First-principles data

According to ωB97M(2) with measured sublimation enthalpies, the reaction Mo((CH3)3CN)2(N(CH3)2)2(g) + 2 AlH3(N(CH3)3)(g) → Mo(s) + 2 AlH3(g) + 6 CH3NCH2(g) + 3 C2H6(g) (remark: the same calculation in ωB97M-V missed its lab check) has a reaction enthalpy at 298 K of 7.03 eV. At the ωB97M-V with measured sublimation enthalpies level, the reaction Ru(acac)3(g) + 7/3 BH3(g) → Ru(s) + 7/3 BH2OC(CH3)(CHC(CH3)(O))(g) + 4/3 C2H4(g) + 2/3 CO2(g) + 5/6 H2(g) (acac: acetylacetonate) (remark: this method missed its lab check) shows a reaction enthalpy at 298 K of -4.57 eV. At the ωB97M-V with measured sublimation enthalpies level, the reaction Pt(CH3)3Cp(g) + 8 NH3(g) → Pt(s) + 8 HCN(g) + 15 H2(g) (remark: this method missed its lab check) shows a reaction enthalpy at 298 K of 13.14 eV. At the CCSD(T) with measured sublimation enthalpies level, the reaction Ti(CH3)2Cp2(g) + 2 (CH3)3CNH2(g) → Ti(s) + 2 CpH(g) + 2 CH3C(CH3)NH(g) + 4 CH3(g) shows a reaction enthalpy at 298 K of 10.87 eV. According to ωB97M(2) with measured sublimation enthalpies and rev-vdW-DF2's formation energy of the solid, the reaction MoI₄(g) + 4 SiH₄(g) → MoSi₂(s) + 2 SiI₂(g) + 8 H₂(g) (remark: the same calculation in ωB97M-V missed its lab check) has a reaction enthalpy at 298 K of -1.11 eV. According to ωB97M(2) with measured sublimation enthalpies and rev-vdW-DF2's formation energy of the solid, the reaction 5 Mo(CO)6(g) + 3/2 Si2Cl6(g) + 9/2 H2(g) → Mo5Si3(s) + 30 CO(g) + 9 HCl(g) (remark: the same calculation in ωB97M-V missed its lab check) has a reaction enthalpy at 298 K of 18.45 eV. At the ωB97M(2) with measured sublimation enthalpies and rev-vdW-DF2's formation energy of the solid level, the reaction Ti(N(CH3)2)3Cp(g) + SiCl4(g) → TiSi(s) + 4 C2H4(g) + 3 HCN(g) + 4 HCl(g) (remark: the same calculation in ωB97M-V missed its lab check) shows a reaction enthalpy at 298 K of 9.32 eV. At the CCSD(T) with measured sublimation enthalpies and rev-vdW-DF2's formation energy of the solid level, the reaction NiCp(NO)(g) + 6/5 SiH3Cl(g) → NiSi(s) + 4/5 CpH(g) + 1/5 SiCl2(g) + CO(g) + 4/5 HCl(g) + NH3(g) shows a reaction enthalpy at 298 K of -2.45 eV.